Calculated properties

Within LDA, HfVGe in I4/mmm is found to have a density of states within about 0.2 eV of the Fermi energy of 0.521 states/eV per atom.

Within PBE, RuCuAl2(110) surface in P4/mmm (6.4 Å thick film) is found to have a density of states within about 0.2 eV of the Fermi energy of 0.440 states/eV per atom.

CoFe(001) surface in Imma (11.9 Å thick film) was studied in r2SCAN, where its density of states within about 0.2 eV of the Fermi energy equals 0.519 states/eV per atom, its spin polarization P close to the Fermi level equals -55.40 % and its highest spin magnetic moment among all atomic sites equals 3.083 Bohr magnetons.

The (110) surface of MnV in Pm-3m (10.1 Å film) was studied in PBE (remark: doubtful), where its density of states within about 0.2 eV of the Fermi energy equals 0.869 states/eV per atom.

Ti3CN2(10-10) surface in P-3m1 (10.4 Å thick film) was studied in revPBE, where its density of states within about 0.2 eV of the Fermi energy equals 0.381 states/eV per atom.

The (001) surface of Ru2Pt in Immm (8.3 Å film) was studied in PBE, where its density of states within about 0.2 eV of the Fermi energy equals 1.721 states/eV per atom.

Within PBE, ordered Zr0.4Ti0.6N in C2/m is found to have a density of states within about 0.2 eV of the Fermi energy of 0.407 states/eV per atom.

Within r2SCAN, Fe3Ni2(0001) surface in R-3m (8.1 Å thick film) is found to have a density of states within about 0.2 eV of the Fermi energy of 0.925 states/eV per atom, a spin polarization P close to the Fermi level of -70.33 % and a highest spin magnetic moment among all atomic sites of 3.254 Bohr magnetons.

Within PBEsol, NiTeSe in P3m1 is found to have a density of states within about 0.2 eV of the Fermi energy of 0.487 states/eV per atom and an average Fermi velocity of 5.563 10⁵ m/s.

Within LDA, the (101) surface of ZrGeSb in P4/nmm (6.9 Å film) is found to have a density of states within about 0.2 eV of the Fermi energy of 0.445 states/eV per atom.

Zr2CN(11-20) surface in R-3m (8.2 Å thick film) was studied in PBE, where its density of states within about 0.2 eV of the Fermi energy equals 0.261 states/eV per atom.

Within PBEsol, Th2Ag(101) surface in I4/mcm (9.1 Å thick film) is found to have a density of states within about 0.2 eV of the Fermi energy of 1.360 states/eV per atom.

Within PBE, TiNiGe2 in Pmn21 is found to have a density of states within about 0.2 eV of the Fermi energy of 0.486 states/eV per atom, a Hill shear modulus of 37.00 GPa and a VRH Young's modulus of 99.64 GPa.

Within PBE, NbCo2Al in P4/mmm is found to have a density of states within about 0.2 eV of the Fermi energy of 0.751 states/eV per atom, an average Fermi velocity of 3.754 10⁵ m/s, a Hill shear modulus of 91.72 GPa, a VRH Young's modulus of 237.6 GPa, an elastic stiffness c11 of 303.0 GPa and an elastic stiffness c12 of 132.6 GPa.

A (100) film of Li2VO2F (lithium vanadium oxyfluoride) (slab thickness of about 9 Å, indexed in the ordered cell, V atoms nearest the surface replaced with Mn) was studied in LDA, where its density of states within about 0.2 eV of the Fermi energy equals 0.313 states/eV per atom, its spin polarization P close to the Fermi level equals -2.42 % and its highest spin magnetic moment among all atomic sites equals 3.270 Bohr magnetons.

Within LDA, the (100) surface plane of Te (tellurium) in Cmmm (6.8 Å thick film) (remark: doubtful) is found to have a density of states within about 0.2 eV of the Fermi energy of 0.369 states/eV per atom.

Sn2Si3C2Ge3 in R3m was studied in r2SCAN, where its density of states within about 0.2 eV of the Fermi energy equals 0.157 states/eV per atom.

Within revPBE, Ag3Sn(100) surface in Pmmn (4.8 Å thick film) is found to have a density of states within about 0.2 eV of the Fermi energy of 0.464 states/eV per atom.

Within r2SCAN, the (001) surface plane of Pt (platinum) (9.9 Å thick film) is found to have a density of states within about 0.2 eV of the Fermi energy of 1.648 states/eV per atom.

Within r2SCAN, HfZrTiN3 in P3m1 is found to have a density of states within about 0.2 eV of the Fermi energy of 0.343 states/eV per atom.

Within PBE, the (001) surface of TiB in Pnma (9.1 Å film) is found to have a density of states within about 0.2 eV of the Fermi energy of 0.721 states/eV per atom.

β-manganese monoboride(001) surface (4.1 Å thick film) was studied in LDA (remark: doubtful), where its density of states within about 0.2 eV of the Fermi energy equals 0.479 states/eV per atom, its spin polarization P close to the Fermi level equals 39.63 % and its highest spin magnetic moment among all atomic sites equals 2.962 Bohr magnetons.

rock-salt tantalum carbide(110) surface (7.8 Å thick film) was studied in PBEsol (remark: doubtful: the k-mesh, or the interpolation on it, may be too coarse), where its density of states within about 0.2 eV of the Fermi energy equals 0.434 states/eV per atom.

Within PBEsol, a (100) film of Zr4PtZn (t_film ≈ 11 Å, surface ∥ parent {001}_tet, Ti replacing the outermost Zr) is found to have a density of states within about 0.2 eV of the Fermi energy of 1.283 states/eV per atom, a spin polarization P close to the Fermi level of 4.89 % and a highest spin magnetic moment among all atomic sites of 0.384 Bohr magnetons.